DFT results

1. CoCuO2 delafossite, gap: HSE06, wavelength: 240, period: 100, width: 30, height: 150: r2SCAN+U with the gap of HSE06, with independent particles refractive index n of the film at 240 nm 2.76, 240 nm k value of the film 1.79